Calculated properties

Si(NH<sub>2</sub>)<sub>3</sub>-NH<sub>2</sub> + HF reaction in water (Si–N bond breaking, silicon nitride cluster model), 3 additional explicit water molecules, 1 M etchant, associative mechanism; ωB97M-V/C-PCM//B3LYP-D4 (remark: this method missed its lab check; ωB97M-V's Si-N barriers are far below those from measured etch rates); ΔG‡(25 °C, largest rise from reactants or any earlier minimum): 18.0 kJ mol⁻¹; log10 k (Eyring, per bond, k in s⁻¹, 25 °C, 1 M etchant): 9.6
aqueous Si–N bond hydrolysis in the silicon nitride model cluster Si(NH<sub>2</sub>)<sub>3</sub>-N(SiH<sub>3</sub>)<sub>2</sub> with assistance from H<sub>2</sub>PO<sub>4</sub>⁻, 3 additional explicit water molecules, 1 M etchant, associative mechanism; LC-ωPBE-D3(BJ)/SMD//B3LYP-D4 (remark: this method missed its lab check; probably overstates the barrier, as another protonated group would leave first; a lower path may exist; ωB97M-V's Si-N barriers are far below those from measured etch rates); largest free energy barrier at 25 °C measured from the reactants or any preceding on- or off-pathway minimum: 132.4 kJ mol⁻¹; log10 k (Eyring, per bond, k in s⁻¹, 25 °C, 1 M etchant): -10.4
wet-etch step in which aqueous HF<sub>2</sub>⁻ cleaves SiF<sub>3</sub>-H at the Si-H bond, 3 additional explicit water molecules, 1 M etchant, associative mechanism; ωB97M-V/C-PCM//B3LYP-D4 (remark: this method missed its lab check; rough, as its top isn't a saddle); ΔG‡(25 °C, largest rise from reactants or any earlier minimum): 35.4 kJ mol⁻¹; log10 k (Eyring, per bond, k in s⁻¹, 25 °C, 1 M etchant): 6.6
Si–O bond-breaking reaction in the etching of SiO<sub>2</sub> by aqueous HF<sub>2</sub>⁻ with NH<sub>4</sub>⁺, modeled by the Si(OH)<sub>2</sub>F-OSi(OH)<sub>3</sub> cluster, explicit solvation by 3 extra waters, 1 molar etchant in preassociated form, associative channel, distinct from the lowest channel identified; ωB97M-V/SMD//B3LYP-D4 (remark: this method missed its lab check); ΔG‡(25 °C, largest rise from reactants or any earlier minimum): 48.9 kJ mol⁻¹
the aqueous cleavage of the Si-N bond of Si(OH)3-NHSiH3 (a cluster model of silicon nitride) by NH3, 3 further explicit waters, etchant at 1 mol/L, an alternative to the lowest path found, associative path; LC-ωPBE-D3(BJ)/SMD//B3LYP-D4 (remark: this method missed its lab check; ωB97M-V's Si-N barriers are far below those from measured etch rates); ΔG‡(25 °C, largest rise from reactants or any earlier minimum): 85.7 kJ mol⁻¹
aqueous cleavage of the Si-O bond of Si(OH)3-OCH3 (a cluster model of deposited SiO2) by HF2⁻, 3 additional explicit water molecules, 1 M etchant, associative mechanism; ωB97M-V/C-PCM//B3LYP-D4 (remark: this method missed its lab check); ΔG‡(25 °C, largest rise from reactants or any earlier minimum): 57.0 kJ mol⁻¹; log10 k (Eyring, per bond, k in s⁻¹, 25 °C, 1 M etchant): 2.8
aqueous cleavage of the Ge-O bond of Ge(OH)3-OSiH3 (a cluster model of SiGe's oxide) by NH2OH (by its O), associative alternative to the lowest reaction path identified, at 1 M etchant with 3 more explicit waters; r2SCAN-D4/SMD//B3LYP-D4 (remark: this method missed its lab check); ΔG‡(25 °C, largest rise from reactants or any earlier minimum): 46.9 kJ mol⁻¹
OH⁻-induced splitting of the B–O bond in the borosilicate glass model B(OH)F-OSi(OH)<sub>3</sub> under aqueous conditions, associative alternative to the lowest reaction path identified, at 1 M etchant with 3 more explicit waters; PBE0-D3(BJ)/SMD//B3LYP-D4 (remark: this method missed its lab check); ΔG‡(25 °C, largest rise from reactants or any earlier minimum): 72.1 kJ mol⁻¹
aqueous cleavage of the Si-O bond of Si(CH3)2-O in the ring Si(CH3)2O(SiH2O)2 (a cluster model of a low-k organosilicate) by OH⁻, 3 additional explicit water molecules, 1 M etchant, associative mechanism; r2SCAN-D4/SMD//B3LYP-D4 (remark: this method missed its lab check); ΔG‡(25 °C, largest rise from reactants or any earlier minimum): 56.4 kJ mol⁻¹; log10 k (Eyring, per bond, k in s⁻¹, 25 °C, 1 M etchant): 2.9
hydrolysis of the Ga–N bond in the GaN cluster model Ga(OH)<sub>2</sub>(H<sub>2</sub>O)-NH<sub>2</sub> by H2O in aqueous solution, hydrolyzed in pure water, 3 more waters included explicitly; ωB97M-V/SMD//B3LYP-D4 (remark: this method missed its lab check; the metal has fewer neighbors than in many solids, so may react far more easily than its film; the metal may hold too few waters; ωB97M-V's barriers on metals are below measured ones); ΔG‡(25 °C, largest rise from reactants or any earlier minimum): 48.6 kJ mol⁻¹; base-10 logarithm of the per-bond Eyring rate (s⁻¹) in neat water at 25 °C: 4.3
the aqueous cleavage of the Si-N bond of Si(NH2)2F-NHSiH3 (a cluster model of silicon nitride) by HF, 1 further explicit water, etchant at 1 mol/L, associative path; LC-ωPBE-D3(BJ)/SMD//B3LYP-D4 (remark: this method missed its lab check; probably overstates the barrier, as another protonated group would leave first; ωB97M-V's Si-N barriers are far below those from measured etch rates); ΔG‡(25 °C, largest rise from reactants or any earlier minimum): 79.3 kJ mol⁻¹; log10 k (Eyring, per bond, k in s⁻¹, 25 °C, 1 M etchant): -1.1
Si–Cl bond cleavage by F⁻ in SiH(SiH<sub>3</sub>)<sub>2</sub>–Cl (a cluster model of halogen-etched silicon) in aqueous solution, 3 additional explicit water molecules, 1 M etchant, associative mechanism; ωB97M-V/C-PCM//B3LYP-D4 (remark: this method missed its lab check; rough, as its top isn't a saddle); ΔG‡(25 °C, largest rise from reactants or any earlier minimum): 37.3 kJ mol⁻¹; log10 k (Eyring, per bond, k in s⁻¹, 25 °C, 1 M etchant): 6.3
hydrolysis of the Si–N bond in the SiBN cluster model Si(OH)<sub>3</sub>-NHBH<sub>2</sub> by H2O in aqueous solution, direct reaction in pure water with no adduct, 3 more waters included explicitly, alternative to the lowest route found; LC-ωPBE-D3(BJ)/SMD//B3LYP-D4 (remark: this method missed its lab check; ωB97M-V's Si-N barriers are far below those from measured etch rates); ΔG‡(25 °C, largest rise from reactants or any earlier minimum): 111.4 kJ mol⁻¹
Ge–Ge oxidation in GeH(GeH<sub>3</sub>)<sub>2</sub>–GeH<sub>3</sub> (Ge cluster model) by CH3CO3H(aq), single-step oxidation in 1 M etchant, 3 extra water molecules treated explicitly; ωB97M-V/C-PCM//B3LYP-D4 (remark: this method missed its lab check; B3LYP-D4 and ωB97M-V disagree, so the saddle may be misplaced; probably too high, as this functional overestimates saddles with a long O-O bond; ωB97M-V's barriers for Ge and SiGe are far above those from measured etch rates); ΔG‡(25 °C, largest rise from reactants or any earlier minimum): 159.6 kJ mol⁻¹; log10 k (Eyring, per bond, k in s⁻¹, 25 °C, 1 M etchant): -15.2
Si–Si bond oxidation in SiF<sub>3</sub>-SiH<sub>3</sub> (Si cluster model) by aqueous HO<sub>2</sub>⁻, microsolvated by 3 additional H2O, etchant at 1 M, multistep oxidative route, not the lowest identified; ωB97M-V/SMD//B3LYP-D4 (remark: this method missed its lab check); ΔG‡(25 °C, largest rise from reactants or any earlier minimum): 66.2 kJ mol⁻¹
aqueous cleavage of the Si-H bond of Si-H on the dimer of a nine-atom cage cut from Si(100) and capped with H (a cluster model of silicon) by OH⁻, 3 additional explicit water molecules, 1 M etchant, associative mechanism; LC-ωPBE-D3(BJ)/SMD//B3LYP-D4 (remark: this method missed its lab check); ΔG‡(25 °C, largest rise from reactants or any earlier minimum): 81.8 kJ mol⁻¹; log10 k (Eyring, per bond, k in s⁻¹, 25 °C, 1 M etchant): -1.5
oxidation of the Si-H bond in the SiGe cluster model SiH<sub>2</sub>(GeH<sub>3</sub>)-H by aqueous peracetic acid, explicit solvation by 3 extra waters, 1 molar etchant, oxidation in more than one elementary step; r2SCAN-D4/SMD//B3LYP-D4 (remark: this method missed its lab check); ΔG‡(25 °C, largest rise from reactants or any earlier minimum): 85.2 kJ mol⁻¹; log10 k (Eyring, per bond, k in s⁻¹, 25 °C, 1 M etchant): -2.1
Si(NH<sub>2</sub>)<sub>2</sub>F-NHSiH<sub>3</sub> + H<sub>2</sub>SO<sub>4</sub> reaction in water (Si–N bond breaking, silicon nitride cluster model), explicit solvation by 3 extra waters, 1 molar etchant in preassociated form, associative channel, distinct from the lowest channel identified; ωB97M-V/C-PCM//B3LYP-D4 (remark: this method missed its lab check; ωB97M-V's Si-N barriers are far below those from measured etch rates); ΔG‡(25 °C, largest rise from reactants or any earlier minimum): 38.9 kJ mol⁻¹
aqueous etch step in which water breaks the Si-H bond of SiGeSn (modeled as the cluster Si(SiH<sub>3</sub>)(SnH<sub>3</sub>)(OH)-H), associative mechanism in pure water, 3 extra explicit H2O, alternative to the lowest-energy path found; PBE0-D3(BJ)/SMD//B3LYP-D4 (remark: this method missed its lab check; a structure keeps a stray imaginary mode); ΔG‡(25 °C, largest rise from reactants or any earlier minimum): 101.6 kJ mol⁻¹
cleavage of the Ta–O bond by aqueous OH⁻ in the TaO(OH)<sub>2</sub>-OTaO(OH)<sub>2</sub> cluster model of Ta<sub>2</sub>O<sub>5</sub>, 3 additional explicit water molecules, 1 M etchant, hydrolysis; LC-ωPBE-D3(BJ)/SMD//B3LYP-D4 (remark: this method missed its lab check; the metal has fewer neighbors than in many solids, so may react far more easily than its film; the metal may hold too few waters; ωB97M-V's barriers on metals are below measured ones; forms with a further bridge, which can be much lower, were left out); ΔG‡(25 °C, largest rise from reactants or any earlier minimum): 78.7 kJ mol⁻¹; log10 k (Eyring, per bond, k in s⁻¹, 25 °C, 1 M etchant): -1.0
oxidation of the Ge–Si bond in the SiGe cluster model GeH<sub>2</sub>(SiH<sub>3</sub>)-SiH<sub>3</sub> by HOCl in aqueous solution, single-step oxidation in 1 M etchant, 3 extra water molecules treated explicitly; r2SCAN-D4/SMD//B3LYP-D4 (remark: this method missed its lab check; ωB97M-V's barriers for Ge and SiGe are far above those from measured etch rates); ΔG‡(25 °C, largest rise from reactants or any earlier minimum): 67.2 kJ mol⁻¹; log10 k (Eyring, per bond, k in s⁻¹, 25 °C, 1 M etchant): 1.0
the aqueous cleavage of the Si-O bond of Si(OSiH3)(OH)2-OSiH3 (a cluster model of SiO2) by two HF, 3 further explicit waters, etchant at 1 mol/L, its parts already together, an alternative to the lowest path found, associative path; LC-ωPBE-D3(BJ)/SMD//B3LYP-D4 (remark: this method missed its lab check); ΔG‡(25 °C, largest rise from reactants or any earlier minimum): 68.3 kJ mol⁻¹
hydrolytic Si–O bond scission of Si(OCH<sub>2</sub>CH<sub>3</sub>)<sub>3</sub>-OCH<sub>2</sub>CH<sub>3</sub> by H<sub>3</sub>O⁺ in aqueous acid, 3 additional explicit water molecules, 1 M etchant, associative mechanism; PBE0-D3(BJ)/SMD//B3LYP-D4 (remark: this method missed its lab check; probably too high, as the hydronium must stay beside the bond); ΔG‡(25 °C, largest rise from reactants or any earlier minimum): 86.0 kJ mol⁻¹; log10 k (Eyring, per bond, k in s⁻¹, 25 °C, 1 M etchant): -2.3
hydrolysis of the In–N bond in the InN cluster model In(OH)<sub>2</sub>(H<sub>2</sub>O)-NHIn(OH)<sub>2</sub>(H<sub>2</sub>O) by H2O in aqueous solution, hydrolyzed in pure water, 3 more waters included explicitly; PBE0-D3(BJ)/SMD//B3LYP-D4 (remark: this method missed its lab check; the metal has fewer neighbors than in many solids, so may react far more easily than its film; the metal may hold too few waters; ωB97M-V's barriers on metals are below measured ones; forms with a further bridge, which can be much lower, were left out); ΔG‡(25 °C, largest rise from reactants or any earlier minimum): 56.8 kJ mol⁻¹; base-10 logarithm of the per-bond Eyring rate (s⁻¹) in neat water at 25 °C: 2.8
the aqueous cleavage of the Si-F bond of Si(OSiH3)3-F (a cluster model of fluorinated SiO2) by water, 3 further explicit waters, in pure water, associative path; DLPNO-CCSD(T)/CBS//B3LYP-D4 plus ωB97M-V/SMD solvation (remark: this method missed its lab check); ΔG‡(25 °C, largest rise from reactants or any earlier minimum): 85.2 kJ mol⁻¹; base-10 logarithm of the per-bond Eyring rate (s⁻¹) in neat water at 25 °C: -2.1
the aqueous cleavage of the Si-O bond of Si(CH3)2(OH)-OSiH3 (a cluster model of a low-k organosilicate) by HF with H3O⁺, 3 further explicit waters, etchant at 1 mol/L, its parts already together, direct path with no adduct; LC-ωPBE-D3(BJ)/SMD//B3LYP-D4 (remark: this method missed its lab check); ΔG‡(25 °C, largest rise from reactants or any earlier minimum): 84.4 kJ mol⁻¹; lg(k/s⁻¹) per bond from Eyring theory at 25 °C and c(preassociated etchant) = 1 mol/L: -2.0
the aqueous cleavage of the In-N bond of In(OH)2(H2O)-NH2 (a cluster model of InN) by HBr, 3 further explicit waters, etchant at 1 mol/L, its parts already together, a path on which the metal first binds the new group; ωB97M-V/C-PCM//B3LYP-D4 (remark: this method missed its lab check; the metal has fewer neighbors than in many solids, so may react far more easily than its film; the metal may hold too few waters; ωB97M-V's barriers on metals are below measured ones); ΔG‡(25 °C, largest rise from reactants or any earlier minimum): 40.8 kJ mol⁻¹; lg(k/s⁻¹) per bond from Eyring theory at 25 °C and c(preassociated etchant) = 1 mol/L: 5.7
reaction of HF<sub>2</sub>⁻ with GeH(GeH<sub>3</sub>)<sub>2</sub>-H (a germanium cluster model) in water that breaks the Ge–H bond, reactants plus 6 explicit H2O, etchant conc. 1 M, direct non-adduct route; LC-ωPBE-D3(BJ)/SMD//B3LYP-D4 (remark: this method missed its lab check; ωB97M-V's barriers for Ge and SiGe are far above those from measured etch rates); ΔG‡(25 °C, largest rise from reactants or any earlier minimum): 136.5 kJ mol⁻¹; log10 k (Eyring, per bond, k in s⁻¹, 25 °C, 1 M etchant): -11.1
HF-mediated Si–Ge bond scission in the SiGe model cluster SiH<sub>3</sub>-GeH<sub>3</sub> in water, 3 additional explicit water molecules, 1 M etchant, associative mechanism; LC-ωPBE-D3(BJ)/SMD//B3LYP-D4 (remark: this method missed its lab check; ωB97M-V's barriers for Ge and SiGe are far above those from measured etch rates); ΔG‡(25 °C, largest rise from reactants or any earlier minimum): 101.2 kJ mol⁻¹; log10 k (Eyring, per bond, k in s⁻¹, 25 °C, 1 M etchant): -4.9
reaction of HF<sub>2</sub>⁻ with Ge(GeH<sub>3</sub>)<sub>2</sub>(OH)-H (a germanium cluster model) in water that breaks the Ge–H bond, 3 added explicit waters, c(etchant) = 1 mol/L, direct no-adduct path instead of the lowest path located; LC-ωPBE-D3(BJ)/SMD//B3LYP-D4 (remark: this method missed its lab check; ωB97M-V's barriers for Ge and SiGe are far above those from measured etch rates); ΔG‡(25 °C, largest rise from reactants or any earlier minimum): 129.6 kJ mol⁻¹
aqueous cleavage of the Ge-Ge bond of GeH2(GeH3)-GeH3 (a cluster model of germanium) by two HF, 3 more waters included explicitly, 1 mol dm⁻³ etchant with its components already associated, proceeds directly with no adduct; LC-ωPBE-D3(BJ)/SMD//B3LYP-D4 (remark: this method missed its lab check; ωB97M-V's barriers for Ge and SiGe are far above those from measured etch rates); ΔG‡(25 °C, largest rise from reactants or any earlier minimum): 175.0 kJ mol⁻¹; lg(k/s⁻¹) per bond from Eyring theory at 25 °C and c(preassociated etchant) = 1 mol/L: -17.9
Si(NH<sub>2</sub>)F<sub>2</sub>-NH<sub>2</sub> + H2O reaction in aqueous solution (Si–N cleavage, silicon nitride cluster model), neat H₂O, associative path, 3 added explicit H₂O; LC-ωPBE-D3(BJ)/SMD//B3LYP-D4 (remark: this method missed its lab check; ωB97M-V's Si-N barriers are far below those from measured etch rates); ΔG‡(25 °C, largest rise from reactants or any earlier minimum): 38.8 kJ mol⁻¹; base-10 logarithm of the per-bond Eyring rate (s⁻¹) in neat water at 25 °C: 6.0